- the aqueous cleavage of the Ge-Ge bond of GeH2(GeH3)-GeH3 (a cluster model of germanium) by HO2⁻ (keeping its O-O bond), 3 further explicit waters, etchant at 1 mol/L, direct path with no adduct: r2SCAN-D4/SMD//B3LYP-D4 (remark: this method missed its lab check; ωB97M-V's barriers for Ge and SiGe are far above those from measured etch rates) Gibbs free energy barrier at 25 °C (largest rise from the reactants or any preceding minimum) 98.0 kJ mol⁻¹, log10 of the Eyring rate constant per bond (s⁻¹) at 25 °C and 1 M etchant -4.4
- the aqueous cleavage of the Si-N bond of Si(NHSiH3)F2-NHSiH3 (a cluster model of silicon nitride) by HF with H3O⁺, 3 further explicit waters, etchant at 1 mol/L, its parts already together, an alternative to the lowest path found, associative path: ωB97M-V/SMD//B3LYP-D4 (remark: this method missed its lab check; ωB97M-V's Si-N barriers are far below those from measured etch rates) Gibbs free energy barrier at 25 °C (largest rise from the reactants or any preceding minimum) 53.2 kJ mol⁻¹
- the aqueous cleavage of the Si-O bond of Si(OH)2-O in the ring Si(OH)2O(SiH2O)2 (a cluster model of strained SiO2) by H3PO4, 3 further explicit waters, etchant at 1 mol/L, associative path: r2SCAN-D4/SMD//B3LYP-D4 (remark: this method missed its lab check) Gibbs free energy barrier at 25 °C (largest rise from the reactants or any preceding minimum) 63.7 kJ mol⁻¹, log10 of the Eyring rate constant per bond (s⁻¹) at 25 °C and 1 M etchant 1.6
- Si–C bond cleavage in the SiC or SiCO cluster model Si(OH)3-CH2SiH3 by NH2O⁻ in aqueous solution, 3 added explicit waters, c(etchant) = 1 mol/L, along the associative path: ωB97M-V/SMD//B3LYP-D4 (remark: this method missed its lab check; B3LYP-D4 and ωB97M-V disagree, so the saddle may be misplaced) Gibbs free energy barrier at 25 °C (largest rise from the reactants or any preceding minimum) 124.8 kJ mol⁻¹, log10 of the Eyring rate constant per bond (s⁻¹) at 25 °C and 1 M etchant -9.1, log10 of the dilute-limit bimolecular TST rate constant per bond in M⁻¹ s⁻¹ at 25 °C -4.8
- aqueous cleavage of the Al-O bond of Al(OH)2(H2O)-OSi(OH)3 (a cluster model of a silicate of Al) by oxalic acid, 3 additional explicit waters, etchant concentration 1 mol/L, via initial coordination of the entering group to the metal: ωB97M-V/SMD//B3LYP-D4 (remark: this method missed its lab check; the metal has fewer neighbors than in many solids, so may react far more easily than its film; the metal may hold too few waters; ωB97M-V's barriers on metals are below measured ones; forms with a further bridge, which can be much lower, were left out) Gibbs free energy barrier at 25 °C (largest rise from the reactants or any preceding minimum) 56.9 kJ mol⁻¹, log10 of the Eyring rate constant per bond (s⁻¹) at 25 °C and 1 M etchant 2.8
- oxidative reaction of CH3C(O)OOH with the Si–H bond of Si(SiH3)2(OH)–H (a molecular model of silicon) in aqueous medium, 3 extra explicit H2O, [etchant] = 1 M, multistep oxidation pathway: ωB97M-V/C-PCM//B3LYP-D4 (remark: this method missed its lab check) Gibbs free energy barrier at 25 °C (largest rise from the reactants or any preceding minimum) 106.1 kJ mol⁻¹, log10 of the Eyring rate constant per bond (s⁻¹) at 25 °C and 1 M etchant -5.8
- HF-mediated In–P bond scission in the InP model cluster InCl2(H2O)-PH2 in water, 3 additional explicit waters, etchant concentration 1 mol/L, via initial coordination of the entering group to the metal: ωB97M-V/SMD//B3LYP-D4 (remark: this method missed its lab check; the metal has fewer neighbors than in many solids, so may react far more easily than its film; the metal may hold too few waters; ωB97M-V's barriers on metals are below measured ones) Gibbs free energy barrier at 25 °C (largest rise from the reactants or any preceding minimum) 66.2 kJ mol⁻¹, log10 of the Eyring rate constant per bond (s⁻¹) at 25 °C and 1 M etchant 1.2
- aqueous-phase water attack that cleaves the Si-C bond of a low-k carbon-doped oxide model (the Si(OSiH3)2(OH)-CH3 cluster), microsolvated by 3 additional waters, in pure water, associative channel: ωB97M-V/SMD//B3LYP-D4 (remark: this method missed its lab check) Gibbs free energy barrier at 25 °C (largest rise from the reactants or any preceding minimum) 206.0 kJ mol⁻¹, per-bond log10 TST rate (rate in s⁻¹) in water alone at T = 25 °C -23.3
- the aqueous cleavage of the Si-O bond of Si(OSiH3)F2-OSiH3 (a cluster model of SiO2) by NH2O⁻, 3 further explicit waters, etchant at 1 mol/L, associative path: ωB97M-V/SMD//B3LYP-D4 (remark: this method missed its lab check) Gibbs free energy barrier at 25 °C (largest rise from the reactants or any preceding minimum) 70.0 kJ mol⁻¹, log10 of the Eyring rate constant per bond (s⁻¹) at 25 °C and 1 M etchant 0.5
- aqueous-phase silicon–oxygen bond scission by HF with H3O⁺ participation in silicon oxynitride modeled as the Si(NH2)(OH)2-OSiH3 cluster, extra explicit H2O: 3, etchant: 1 mol/L, preassociated, mechanism: associative, path: alternative to lowest found: ωB97M-V/C-PCM//B3LYP-D4 (remark: this method missed its lab check) Gibbs free energy barrier at 25 °C (largest rise from the reactants or any preceding minimum) 43.4 kJ mol⁻¹
- splitting of the germanium–hydrogen bond of Ge(SiH3)3–H (a cluster mimicking SiGe) by the OH⁻ anion in water, 3 additional explicit water molecules, 1 M etchant, direct pathway without adduct formation: r2SCAN-D4/SMD//B3LYP-D4 (remark: this method missed its lab check; ωB97M-V's barriers for Ge and SiGe are far above those from measured etch rates) Gibbs free energy barrier at 25 °C (largest rise from the reactants or any preceding minimum) 113.0 kJ mol⁻¹, log10 of the Eyring rate constant per bond (s⁻¹) at 25 °C and 1 M etchant -7.0
- oxidation of the Si–Ge bond in Si(OSiH3)3-GeH3 (a cluster model of native-oxide-covered SiGe) by aqueous peracetic acid, 3 extra explicit H2O, [etchant] = 1 M, multistep oxidation pathway: LC-ωPBE-D3(BJ)/SMD//B3LYP-D4 (remark: this method missed its lab check; ωB97M-V's barriers for Ge and SiGe are far above those from measured etch rates) Gibbs free energy barrier at 25 °C (largest rise from the reactants or any preceding minimum) 100.4 kJ mol⁻¹, log10 of the Eyring rate constant per bond (s⁻¹) at 25 °C and 1 M etchant -4.8
- aqueous cleavage of the Ge-H bond of GeH(GeH3)2-H (a cluster model of germanium) by HF with acetic acid, adduct-free direct pathway, 1 M etchant as a preformed complex, 3 added explicit waters: r2SCAN-D4/SMD//B3LYP-D4 (remark: this method missed its lab check; ωB97M-V's barriers for Ge and SiGe are far above those from measured etch rates) Gibbs free energy barrier at 25 °C (largest rise from the reactants or any preceding minimum) 118.6 kJ mol⁻¹, common logarithm of the transition-state theory (TST) rate per bond per second with 1 molar pre-associated etchant at 25 °C -8.0
- HF-mediated B–F bond scission of [B(OH)2F-F]⁻ by water in aqueous medium, 3 more waters included explicitly, 1 mol dm⁻³ etchant, proceeds dissociatively: r2SCAN-D4/SMD//B3LYP-D4 (remark: this method missed its lab check) Gibbs free energy barrier at 25 °C (largest rise from the reactants or any preceding minimum) 44.2 kJ mol⁻¹, log10 of the Eyring rate constant per bond (s⁻¹) at 25 °C and 1 M etchant 5.1
- rupture of the Al–O linkage of Al(OH)2(H2O)–OSi(OH)3 (a molecular model of aluminum silicate) on reaction with HCl in water, reactants plus 3 explicit H2O, preformed etchant complex conc. 1 M, incoming group attaches to the metal first: LC-ωPBE-D3(BJ)/SMD//B3LYP-D4 (remark: this method missed its lab check; the metal has fewer neighbors than in many solids, so may react far more easily than its film; the metal may hold too few waters; ωB97M-V's barriers on metals are below measured ones; forms with a further bridge, which can be much lower, were left out) Gibbs free energy barrier at 25 °C (largest rise from the reactants or any preceding minimum) 48.1 kJ mol⁻¹, common logarithm of the transition-state theory (TST) rate per bond per second with 1 molar pre-associated etchant at 25 °C 4.4
- HF2⁻-induced splitting of GeH(OH)2-SiH3 (SiGe model cluster) at its Ge–Si bond under aqueous conditions, 3 additional explicit H₂O, etchant at 1 mol L⁻¹, alternative pathway (associative) rather than the lowest found: ωB97M-V/SMD//B3LYP-D4 (remark: this method missed its lab check; ωB97M-V's barriers for Ge and SiGe are far above those from measured etch rates) Gibbs free energy barrier at 25 °C (largest rise from the reactants or any preceding minimum) 142.9 kJ mol⁻¹